Al on Hf's site next to a vacancy of O in HfO2 in Pca21 (charge +2, spin 1/2, on the O site with 4 Hf at a mean 2.18 Å, about C1 symmetry, nucleus: Al with 6 O at 1.92 to 1.96 Å, part of the defect, 1.93 Å from the atom with the most spin) was studied in HSE (remark: the electron may be partly the host's own), where its aluminum-27 nuclear quadrupole coupling eQV_zz/h equals 2.90 MHz, its quadrupole asymmetry parameter equals 0.38, its Voronoi spin population of the atom equals -0.009 electrons, its s-projected spin magnetization within the atom's PAW sphere equals -0.003 electrons, its p-orbital spin population in the atom's PAW sphere equals -0.004 electrons and its integrated d spin density inside the atomic PAW sphere equals -0.001 electrons.

zinc blende AlN co-doped with 12.5% Ga and 12.5% Gd on the cation sites (stress-free, one quasi-random Al36Ga6Gd6N48 cell) was studied in r2SCAN+rVV10, where its effective coordination number of aluminum equals 4.0, its mean bond length at Al sites equals 1.905 Å, its effective coordination number of gadolinium equals 4.0, its mean bond length at Gd sites equals 2.225 Å, its effective coordination number of gallium equals 4.0 and its mean bond length at Ga sites equals 1.963 Å.

Within r²SCAN, V-doped ZnO (P63mc, 6.25% of Zn sites substituted, 2.6×10²¹ cm⁻³) (periodic array of neutral dopants, at the undoped r2SCAN lattice, site symmetry 3m) (remark: not checked against measurements) is found to have a mean NN distance d_NN of V of 1.919 Å, a shortest distance from V to an atom in its first coordination shell of 1.917 Å, a largest distance from V to a nearest neighbor of 1.920 Å, a displacement of the V atom from its ideal lattice site of 0.04 Å, a net magnetisation per impurity atom of 2.06 Bohr magnetons and a mean nearest-neighbour distance at the substitution site in the pristine host of 1.973 Å.

Within optB88-vdW//rev-vdW-DF2, the elementary step Ru(OH)* + H* ⟶ Ru* + H2O* on Al/Ru-terminated RuAl(110) (remark: this method puts whole depositions too far uphill) is found to have a reaction energy relative to isolated adsorbed species, without coadsorbate interactions of 0.94 eV.